Simulation summary

clean TiN (100) facet, reaction [C2HN3]H* + RuO4 → [C2HN3]ORuO2(OH)* at a full inhibitor layer of 1,2,4-triazole (bound by triazole → C2H2N3* + ½ H2; 5.6 per nm²), supercell area of 1.78 nm² | r²SCAN+rVV10 | q_Bader of the reacting C atom at the transition state: 1.04 e | q_Bader of the reacting H atom at the transition state: 0.12 e
gas-phase reaction Ta(vinyl)Cl4 → TaCl4 + vinyl | PBE0-D3(BJ) (remark: not checked against measurements) | DH_298 (bond dissociation enthalpy): 255.8 kJ mol⁻¹ | entropy of reaction at 298 K and 1 bar: 171 J/(mol K)
0.25 ML O(fcc)/Ir(111)-(2×2), surface Ir atom (bonded to H and 9 Ir; 1.2 Å below the adsorbate-free surface's top heavy atom; one of 2 alike) beside intact adsorbed ZrCp(NMe2)3, surface coverage 0.98 nm⁻² | RPBE ΔSCF on r²SCAN+rVV10 geometries (remark: its lab check passed, but had no case like this) | EB(Ir 4f7/2) (EF = 0, calibrated to one experimental line): 60.38 eV | Ir 4f7/2 relative binding energy (substrate line set to zero): -0.43 eV
methylated a-SiO2 representing SiOCH, with surface densities of 2.8 nm⁻² for Si-CH3 and 1.4 nm⁻² for OH, pyrrole adsorbed, in-plane cell area 1.45 nm², pressure of the gas 10 Pa | transition-state theory on ωB97M-V//r²SCAN+rVV10 (remark: not checked against measurements; one patch of a glass that a learned potential made; the slab may have a lower form) | log10 of the fractional coverage of physisorbed or chemisorbed intact molecules in equilibrium with the gas at 250 °C, not counting reactions: -5.9